{"formula": "amorphous Si3N4 with 4.3 NH2 and 4.3 NH per nm²", "case": "reaction N-H* + SiMe3(NMe2) → N-SiMe3* + HNMe2 (first ligand exchange), 1.16 nm² cell", "xc": "r2SCAN+rVV10", "remark": "one patch of a glass that a learned potential made", "H-N distance at the transition state (a bond that the reaction forms) [Å]": 1.10, "Si-N distance at the transition state (a bond that the reaction forms) [Å]": 2.40, "N-H distance at the transition state (a bond that the reaction breaks) [Å]": 1.58, "Si-N distance at the transition state (a bond that the reaction breaks) [Å]": 1.89, "lower bound on the transition state's imaginary frequency [cm-1]": 190}